First-principles data

hydroxylated α-Al<sub>2</sub>O<sub>3</sub>(0001) surface with 15.3 bridging OH groups per nm², band of the bend of CH bonded to two C and Ru (mixed with the C-C stretch of CH bonded to two C and Ru; the 2nd highest in wavenumber of 5 such; 2 modes per cell) at the reacting site after the step O-H* + RuCp2 → O-Ru(C5H5)* + CpH, computational cell 1.4 nm² in area by DFT-PBEsol (remark: not checked against measurements; the product may have lower forms; rough, from few k-points) → infrared intensity (per cell, summed over both in-plane directions) 10 km/mol
HfO<sub>2</sub> (hafnium oxide) in Pca2<sub>1</sub>, lanthanum-magnesium pair (La<sub>Hf</sub>–Mg<sub>Hf</sub>), most stable geometry for each charge state by DFT-HSE06 (remark: the pair may not be bound; not checked against measurements) → change in formation energy at a hydrostatic volume change of -1.5% (charge -3, Fermi level at the valence band top) 346 meV, change in formation energy at a hydrostatic volume change of +1.5% (charge -3, Fermi level at the valence band top) -333 meV, change in formation energy at -2% biaxial strain in the (001) plane (charge -3, Fermi level at the valence band top) 471 meV, change in formation energy at +2% biaxial strain in the (001) plane (charge -3, Fermi level at the valence band top) -543 meV, change in formation energy at -1% strain under uniaxial stress along [100] (charge -3, Fermi level at the valence band top) 11 meV, change in formation energy at +1% strain under uniaxial stress along [100] (charge -3, Fermi level at the valence band top) -16 meV
surface step Al(C<sub>2</sub>H<sub>5</sub>)<sub>3</sub>I* → Al(C<sub>2</sub>H<sub>5</sub>)<sub>2</sub>I* + C<sub>2</sub>H<sub>5</sub>* on aluminum/copper-terminated η2-CuAl(001), cell axes b < c < a by rev-vdW-DF2 → Al-C distance in the transition state (breaking bond) 3.13 Å, magnitude of the transition state's imaginary frequency (rigid slab) 73 cm-1, net Bader charge on the adsorbate in the transition state -0.85 e, zero-point correction to the forward barrier -0.03 eV
clean Cu(111) + 1.5 H/nm², recoil ejection of Cu from the surface, kick along the outward normal to the Cu atom, which has 9 Cu-Cu and 1 Cu-H bonds to the surface and lies 0.96 Å below the highest atom, 0.66 nm² cell at 0 K, one trajectory after a recoil of 4.851 eV, the departing fragment being the kicked atoms with any ligands that hung on them, less any that have broken away by r2SCAN molecular dynamics → rise of the departing fragment (at 13.99 fs) 0.53 Å, rise of the departing fragment (at 27.19 fs) 1.00 Å, rise of the departing fragment (at 42.59 fs) 1.51 Å, rise of the departing fragment (at 60.19 fs) 2.02 Å, rise of the departing fragment (at 82.19 fs) 2.54 Å, rise of the departing fragment (at 108.59 fs) 3.01 Å
clean GaN(10-10), reaction NH3(g) → NH2* + H* (dissociative adsorption; NH2 goes to the Sc atom and H to the N atom) at two bonded surface atoms (bare Sc and bare N), 1.32 nm² cell by r2SCAN+rVV10 (remark: not checked against measurements) → adsorption energy before reaction (negative if bound) -1.57 eV, reaction energy (from the separated reactants to the product) -1.83 eV
a-In<sub>2</sub>O<sub>3</sub>, one H2O molecule, most stable site in a single supercell, center 2.03 Å from the nearest unperturbed host atom, shortest guest–host distance d(H–O) = 1.31 Å, static by r2SCAN+rVV10 (remark: a learned potential made the glass; bonds of the glass change; for the intact gas, which may also react with the glass; the energy may include a settling of the glass) → harmonic wavenumber of the guest with the glass held still (highest mode) 2810 cm-1, harmonic wavenumber of the guest with the glass held still (2nd highest mode) 1860 cm-1, harmonic wavenumber of the guest with the glass held still (3rd highest mode) 1460 cm-1, harmonic wavenumber of the guest with the glass held still (4th highest mode) 1230 cm-1, harmonic wavenumber of the guest with the glass held still (5th highest mode) 1100 cm-1, harmonic wavenumber of the guest with the glass held still (6th highest mode) 820 cm-1
isolated Ta adatom on Mg(0001) by RPBE (remark: the same calculation in r2SCAN+rVV10 missed its lab check on barriers) → hopping diffusion barrier in the easiest direction 0.051 eV, barrier for exchange with a surface atom 0.498 eV
amorphous In-Ga-Zn-O (In:Ga:Zn = 1:4:1), Ga atom (bonded to 4 O; to 5 O without the defect; 2.23 Å from the defect) at interstitial H (charge -1; as a hydroxyl; nearest metals Ga at 2.2 Å, Ga at 2.7 Å, Ga at 2.7 Å, Ga at 2.8 Å and In at 3.0 Å) by HSE06 on r2SCAN geometries (remark: such values missed their lab check; a learned potential made the glass; metals trap two of the electrons, and in HSE06 such forms are almost never as stable as charge +1; includes a lasting rearrangement of the glass) → quadrupole coupling C_Q of ⁷¹Ga 12.2 MHz
aqueous conversion of [Ta(C2O4)2(OH)2(H2O)]⁻ (pentagonal bipyramidal, singlet, ligand bound by 4 carboxyl O) to [Ta(C2HO4)(C2O4)(OH)3]⁻ (octahedral, singlet, ligand bound by 3 carboxyl O, protonated at carboxyl O), balanced by liquid water; ligand, in any protonation state: oxalate by r2SCAN-D4/SMD//B3LYP-D4 with no outer waters (remark: not checked against measurements) → standard Gibbs energy change at 25 °C 15.1 kJ/mol
an extra In atom in amorphous HfO2, charge +3, Fermi level at mid-gap, mean over cells' lowest sites by r2SCAN+rVV10 on r2SCAN geometries (remark: not checked against measurements; a learned potential made the glass; the glass settled further in some cells) → solution energy (against bulk In) 0.23 eV, solution energy (against a free In atom) -2.42 eV
wurtzite AlN, substitutional zirconium on the aluminum site, charge 0, spin 1/2, about Cs symmetry, nucleus: N with 3 Al at 1.87 Å and 1 Zr at 2.22 Å, 2.22 Å from the atom with the most spin by DFT-HSE06 → isotropic ¹⁴N hyperfine coupling a -2.74 MHz, axial ¹⁴N hyperfine coupling b (A∥ = a + 2b) 1.58 MHz, quadrupole coupling eQVzz/h of ¹⁴N 0.45 MHz, field-gradient asymmetry η 0.41, net spin on the atom (in its Voronoi cell) 0.053 electrons, net s spin on the atom (in its PAW sphere) -0.001 electrons
amorphous In-Ga-Zn-O (In:Ga:Zn = 2:3:1), In atom (neighbours O at 2.05, 2.09, 2.11, 2.15 and 2.24 Å; nearest metal Ga at 2.95 Å; 2.57 Å from the defect) at an O vacancy with one H 3.0 Å away (charge 0; as H on metal; the missing O was bonded to 2 In, 1 Ga and 1 Zn; the metals nearest to the vacant site are In at 1.9 Å, In at 2.0 Å, In at 2.6 Å, In at 2.9 Å and In at 3.4 Å) by LAK on r2SCAN geometries (remark: a learned potential made the glass; the structure isn't a minimum in HSE06; this form is never the stable one in HSE06) → net s spin on the atom (in its PAW sphere) 0.000 electrons, net p spin on the atom (in its PAW sphere) -0.002 electrons, net d spin on the atom (in its PAW sphere) 0.001 electrons
zinc blende AlAs in F-43m, beryllium-vacancy pair (Be<sub>Al</sub>–v<sub>As</sub>), charge +2, atom: Be with 3 As at 2.21 Å, part of the defect by HSE06 ΔSCF on r2SCAN geometries (remark: such values missed their lab check, which had only other elements; one k-point can split like atoms by about 0.3 eV) → core-level Be 1s binding-energy shift (relative to Be on Al's site at charge -1) 1.39 eV
amorphous In-Ga-Zn-O (In:Ga:Zn = 3:2:1), In atom (bonded to 6 O; 3.87 Å from the defect) at an O vacancy with one H 6.8 Å away (charge +1; as H on metal; the missing O was bonded to 2 In, 1 Ga and 1 Zn; the metals nearest to the vacant site are Zn at 1.9 Å, In at 1.9 Å, Ga at 2.3 Å, In at 2.5 Å and In at 3.4 Å) by LAK on r2SCAN geometries (remark: such values missed their lab check, which had only other elements; a learned potential made the glass; includes a lasting rearrangement of the glass) → quadrupole coupling C_Q of ¹¹⁵In -225 MHz
scission of surface-bound HCOOH into surface-bound HCO and OH on Ir(211) predosed with F to 12.8 atoms/nm², slab area 1.09 × 10⁻¹⁴ cm² per cell by harmonic transition-state theory on optB88-vdW//rev-vdW-DF2 (remark: the same calculation in rev-vdW-DF2 missed its lab check on clean surfaces' barriers; the layer rearranges into a higher form than its reference, and a lower one may exist; the barrier may be too high, as the path starts above the reactants' lowest state) → log10 of the backward rate constant in s⁻¹ (300 °C, per site at unit coverages) 5.4
gallium- and antimony-doped TiO<sub>2</sub> anatase (1 Ga and 1 Sb in place of titanium in 16 formula units), most favorable arrangement found, cell and ions relaxed, space group Pm, axes referred to ideal anatase, a ≤ b by DFT (LDA) (remark: not checked against measurements) → lattice constant a 3.746 Å, lattice constant b 3.757 Å, lattice constant c 9.527 Å, volume per formula unit 33.52 Å³, largest deviation of a cell angle from 90° 0.1 degrees